We ran DFT (PBEsol) on a (10-10)-oriented surface of rhombohedral TeO3 (tellurium trioxide) [#167] (7.2 Å film) and found that its surface energy σ is 1.27 J/m^2.

When a nanosheet of monoclinic SnPO3F (tin(II) monofluorophosphate) [#14] (1 layer) is calculated with hybrid DFT (HSE06) (remark: doubtful: it includes the strain energy of another functional's geometry), the formation energy is -2.14 eV per atom.

We ran hybrid DFT (HSE06) on a (110)-oriented surface of tetragonal RhSn4 [#142] (4.4 Å film) and found that its calculated band-gap energy is 0.00 eV.

We ran DFT (LDA) on the (10-10) surface of GaBiTe2 [R-3m] (6.3 Å film) and found that its electron work function is 4.50 eV.

We ran r2SCAN+D3(BJ)-ATM+SOC on a (001)-oriented surface of orthorhombic Sr3ZnIn [#63] (5.6 Å film) and found that its D(E) averaged from about 0.2 eV below to about 0.2 eV above EF is 0.676 states/eV per atom.

We ran DFT (PBEsol) on Al substituting for Ge in Fe2CoGe [F-43m] (1 in 8) and found that its energy of substitution is -0.43 eV.

When cubic PdTl2Br6 [#225] is calculated with DFT (r2SCAN), the formation energy is -0.79 eV per atom.

We ran PET-OMat-S+D3(BJ) (machine-learned potential) on monoclinic MgGeN2 (magnesium germanium nitride) [#14] and found that its V/N is 12.4 Å³/atom.